compound	symmetry	method	theoretical band gap [eV]	experiment
BaBi2Si3O9(TeO3)	P213	hybrid DFT (HSE06)	5.03	-
Si<sub>2</sub>Te<sub>3</sub>	C2/c, no. 15	hybrid DFT (HSE06)	2.41	Si2Te3 (P-31c): band gap 2.2 eV
MgCdZn<sub>2</sub>Te<sub>4</sub>	R3m, no. 160	DD-r2SCANH with spin-orbit coupling	1.91	-
AlBPN	R3m, no. 160	hybrid DFT (HSE06)	1.55	-
K<sub>3</sub>Li<sub>4</sub>Lu<sub>7</sub>SnO<sub>16</sub>	R3m, no. 160	hybrid DFT (HSE06)	4.32	-
LaCo<sub>2</sub>Ga	Pmma, no. 51	DFT (r2SCAN)	0.00	-
Li<sub>24</sub>B<sub>3</sub>As<sub>3</sub>(PO<sub>4</sub>)<sub>8</sub>	P321, no. 150	hybrid DFT (HSE06)	1.19	-
AuBi<sub>2</sub>	I4/mmm, no. 139	optB86b-vdW	0.00	-
CsFe<sub>2</sub>Te<sub>2</sub>	Cmmm, no. 65	DFT (r2SCAN)	0.36	-
KLuMo<sub>2</sub>O<sub>8</sub>	Pbcn, no. 60	hybrid DFT (HSE06)	4.98	-
Cs2HgZn2GeTe6	C2/c	hybrid DFT (HSE06)	1.28	-
Zn<sub>2</sub>TeO<sub>5</sub>	Cmcm, no. 63	DFT (r2SCAN)	1.89	-